Calculated properties

[r²SCAN-D4//ωB97X-D3(BJ)] WOF4 + BH3 → WH(O)F3 + BH2F (gas-phase ligand exchange) (remark: not checked against measurements): TS enthalpy at 298 K relative to separated reactants (singlet pathway, step 2 of 2) = -23.9 kJ/mol
[HSE] V_O in a-In-Ga-Zn-O (In:Ga:Zn = 1:3:2), mean over 4 sites with 3 Ga around the O site (remark: a learned potential made the glass; not checked against measurements): minimum one-hop energy barrier for vacancy migration, charge +2 = 0.75 eV
[r²SCAN+rVV10] a vacancy of O at the 180° domain wall on (010) in polar orthorhombic (Pca21) Hf0.5Zr0.5O2, with the tetragonal pattern kept and the polar layers in register, cations ordered in planes that alternate along c, at +1% biaxial strain across the polar axis, charge +2, defect at (0.25, 0.75, 0.25) of the non-polar parent's cell, 3-fold O site, one defect per 53 Å² of wall (remark: not checked against measurements; the periodic cell distorts the wall's potential step; the wall slides freely from some places; the wall is held partway through a step, so it depends on the defects' spacing; uncorrected for its images' field, which can attract the wall): defect binding energy at the domain wall, where positive values favour binding = 0.537 eV
[r²SCAN with semicore states] low-density a-InGaZnO4 (ρ = 5.53 g/cm³), In atom (bonded to 6 O at 2.11 to 2.30 Å), defect-free, quenched sample 2 (remark: such values missed their lab check, which had only other elements; a learned potential made the glass): ¹¹⁵In C_Q = -141 MHz
[r²SCAN] wurtzite AlN with B on 16.7% of the cation sites, (0001) film at +3% biaxial strain, one quasi-random Al40B8N48 cell, uniform polarization reversal through the layered hexagonal structure (remark: not checked against measurements): ΔE_sw (switching barrier) = 259.7 meV per formula unit, energy offset of the reversed-polarization state from the starting state, without dopant migration = 3.8 meV per formula unit
[ωB97X-D3(BJ)] the gas-phase protolysis SiH2Cl2 + N2H4 → SiHCl2NHNH2 + H2: length of the newly formed Si–N bond in the first product = 1.70 Å, Si–N Mayer bond order in the first product (new bond) = 1.25, charge on Si in the first product from Hirshfeld population analysis = 0.38 e, length of the new H-H bond in the second product = 0.76 Å, bond order (Mayer) of the H-H bond created in the second product = 1.00
[r²SCAN] 1:3:6 amorphous In-Ga-Zn oxide (In:Ga:Zn atomic ratio) (remark: a learned potential made the glass): optical dielectric constant = 3.93, density = 5.44 g/cm³
[RPBE ΔSCF on r²SCAN+rVV10 geometries] pristine Mo(110), surface Mo atom (bonded to H and 10 Mo; level with the adsorbate-free surface's top heavy atom; one of 2 alike) beside the adsorbed product of the step SiH3(NiPr2) → SiH3* + NiPr2*, coverage 0.89 per nm² (remark: its lab check passed, but had no case like this; the product may have lower forms): BE(Mo 3d5/2) relative to the Fermi edge with single-line experimental calibration = 227.58 eV, ΔBE(Mo 3d5/2) vs. the substrate peak = -0.32 eV